Computed values

compound  space group  functional  remark  Nb5Au–Ta5Au mixing energy (Cmmm endmembers as reference) [meV per atom]
Ta3Nb2Au  Cmmm  optB88-vdW  doubtful: it includes the strain energy of another functional's geometry  -13.12